Computed values

Compound & Space group & Case & Functional & Remark & Result & observed \\
\hline
hexagonal BaVS$_3$ & No. 194 & - & r2SCAN+rVV10 & - & density of states within about 0.2 eV of the Fermi level 0.469 states/eV per atom; spin polarisation near the Fermi level 91.02 %; largest spin moment on one atom 1.123 μB & - \\
Sn3SiO8 & R-3 & +3% biaxial strain in the (10-10) plane & rigid-ion Morse (force field) & - & energy relative to the unstrained cell 22.69 meV/atom; mean in-plane stress, positive in tension 11.01 GPa & - \\
ordered Sn$_{0.25}$Si$_{0.75}$ & No. 156 & same cell size and shape as GeSi$_3$ & DFT-LDA & - & density of states within about 0.2 eV of the Fermi level 0.114 states/eV per atom & - \\
yavapaiite-type BaMoP$_2$O$_8$ & - & - & WC & doubtful: it includes the strain energy of another functional's geometry & formation energy -2.42 eV/atom & - \\
HfZrTiN$_3$ & No. 107 & - & GGA-PBEsol & - & density of states within about 0.2 eV of the Fermi level 0.349 states/eV per atom & - \\
Hf$_3$ZrS$_6$Se$_2$ & No. 6 & +1.5% biaxial strain parallel to (001) & HSE & - & calculated band gap 1.39 eV & - \\
hexagonal Na$_3$Sb & No. 194 & - & r²SCAN & - & mean electron effective mass 0.12 m_e & - \\
Ga$_7$AlN$_2$As$_6$ & No. 160 & - & GGA-PBE & - & volume 20.4 Å³/atom & - \\
NbP & P-6m2 & +1.5% biaxial strain in the (0001) plane & PET-MAD-S 1.6 (machine-learned potential) & - & energy relative to the unstrained cell 6.113 meV/atom; mean in-plane stress, positive in tension 4.004 GPa & - \\
InGa$_3$Al$_2$Sb$_6$ & No. 8 & - & r²SCAN & - & hole mass (harmonic mean over directions) 0.118 m_e & - \\
wurtzite AlN & - & P = 5 GPa & GGA-PBEsol & - & static dielectric constant 8.4 & AlN (P63mc) at ambient pressure: static permittivity = 8.9 \\
Al2AsSb & P-4m2 & -3% uniaxial strain along [100] & HSE & - & calculated smallest direct gap 1.203 eV & - \\
CoV$_2$Se$_4$ & No. 12 & under uniaxial strain of +1% in the [100] direction & r²SCAN & - & density of states within about 0.2 eV of the Fermi level 0.652 states/eV per atom; energy relative to the unstrained cell 0.682 meV/atom; uniaxial stress, positive in tension 1.312 GPa & - \\
TiAgSi$_2$ & No. 129 & - & GGA-PBE & doubtful: it includes the strain energy of another functional's geometry & formation energy -0.21 eV/atom & - \\
SbB$_3$P$_4$ & No. 160 & P = 3 GPa & GGA-PBE & - & lattice constant a 3.168 Å; lattice constant c 39.74 Å; density 4.010 g/cm³; mean distance to the nearest neighbour 2.024 Å & - \\
CrMnO$_4$ & No. 11 & under uniaxial strain of +0.8% in the [001] direction & GGA-PBEsol & - & longest distance from O to its first shell of neighbours 1.919 Å; mean transverse strain -0.421 % & - \\